compound, space group, case, theory, calculated Eg^dir [eV]
tetragonal AuBr (aurous bromide), "P42/ncm, No. 138", "sheet, 4-layer slab", HSE06@PBE, 2.513